Simulation summary

HSEsol predicts that a (100)-oriented tetragonal CoFeMnNi surface (I-4m2, no. 119) (6.9 Å film) (remark: doubtful) has a work function φ of 4.49 eV.
DFT (r2SCAN) predicts that a (110)-oriented orthorhombic CCr3N surface (Cmcm, no. 63) (5.3 Å film) has a work function φ of 4.19 eV.
r²SCAN+SOC predicts that a (010)-oriented orthorhombic Rh2Ti surface (Cmmm, no. 65) (11.8 Å film) has a work function φ of 4.89 eV.
DFT-LDA gives a (11-20) surface slab of AlW2 (about 13 Å thick ({110} on the underlying cubic axes), with Pt for the outermost Al) a work function φ of 5.28 eV.
DFT (PBEsol) predicts that a (110)-oriented tetragonal RhTi3Zn2 surface (P4mm, no. 99) (4.4 Å film) has a work function φ of 4.44 eV.
DFT (r2SCAN) gives a (100)-oriented tetragonal Cs2F5NbORb surface (I4mm, no. 107) (6.6 Å film) a work function φ of 1.87 eV.
DFT (r2SCAN) predicts that a (311)-oriented L12 Ir3Ti surface (3.5 Å film) has a work function φ of 4.63 eV.
BEEF-vdW predicts that the (100) surface of Pt4CuSn (C2/m) (8.8 Å film) has a work function φ of 5.26 eV.
DFT (r2SCAN) predicts that a (100) film of Co2PtSi2 (about 13 Å thick (on the ordered crystal's own axes)) has a work function φ of 4.86 eV.
HSE12s+SOC predicts that a (110)-oriented full-Heusler Ni2SnTi surface (8.5 Å film) has a work function φ of 4.41 eV.
r²SCAN+D3(BJ)-ATM predicts that a (0001)-oriented rhombohedral Cu2MgZn4 surface (R-3m, no. 166) (18.5 Å film) has a work function φ of 3.85 eV.
DFT (r2SCAN) predicts that a (110)-oriented monoclinic PtTa5 surface (C2/m, no. 12) (9.5 Å film) has a work function φ of 3.68 eV.
DFT (r2SCAN) predicts that a (111)-oriented cubic Si3U surface (Pm-3m, no. 221) (11.5 Å film) has a work function φ of 3.76 eV.
DFT (r2SCAN) predicts that a (010)-oriented orthorhombic ordered Cs0.5K0.5PtO2 surface (Amm2, no. 38) (5.1 Å film) (remark: doubtful) has a work function φ of 2.92 eV.
DFT (r2SCAN) gives a (110)-oriented tetragonal MnTaTi2 surface (P4/mmm, no. 123) (12.6 Å film) a work function φ of 4.51 eV.
DFT (r2SCAN) predicts that a (11-20)-oriented rhombohedral AgCu2Pt surface (R-3m, no. 166) (5.4 Å film) has a work function φ of 4.53 eV.
hybrid DFT (HSE06) predicts that a (100)-oriented tetragonal OV surface (P4/nmm, no. 129) (12.6 Å film) has a work function φ of 2.88 eV.
DFT (PBEsol) predicts that a (110)-oriented tetragonal Al2FePd surface (P4/mmm, no. 123) (8.3 Å film) has a work function φ of 4.88 eV.
MS0 gives the (110) surface of Au4Si (I-42m) (15.9 Å film) a work function φ of 4.58 eV.
DFT (r2SCAN) gives a (100)-oriented tetragonal NpRu2Si2 surface (I4/mmm, no. 139) (4.1 Å film) a work function φ of 4.53 eV.
DFT (PBEsol) gives the (0001) surface of CaMg3Cu3 (P63/m) (10.6 Å film) a work function φ of 3.49 eV.
DFT (r2SCAN) gives a (001)-oriented monoclinic CoCu3Sn6 surface (P21/c, no. 14) (9.1 Å film) a work function φ of 4.23 eV.
r²SCAN+rVV10 gives the (110) surface of CaY2Ru (P4/mmm) (7.2 Å film) a work function φ of 3.25 eV.
hybrid DFT (HSE06) predicts that a (101)-oriented tetragonal ordered Ta0.8Nb0.2Mo surface (P4/mmm, no. 123) (9.4 Å film) has a work function φ of 3.86 eV.